Calculated properties

- Pb2FeTaO6 [P4/mmm]: WC (remark: not the ground state) E_form -1.80 eV/atom